First-principles data

When Sc on La's site in hexagonal La2O3 in P-3m1 (charge -1, spin 1/2, about Cs symmetry, nucleus: La with 7 O at 2.32 to 2.75 Å, 3.98 Å from the atom with the most spin, mean of 2 alike) is calculated with PBEsol on HSE06 geometries (remark: hardly checked against measurements for such a metal; the cell is far too small for this state; the orbital term is left out, and may be large; the isotropic part lacks core polarization), the isotropic HFCC for lanthanum-139 is 17.0 MHz and the b(¹³⁹La) (A∥ = a_iso + 2b) is -0.33 MHz.